Computed values

ordered W₀.₅Mo₀.₅Se₁.₅Te₀.₂₅S₀.₂₅, 2D slab by r2SCAN meta-GGA (remark: doubtful) → ionization energy 5.4 eV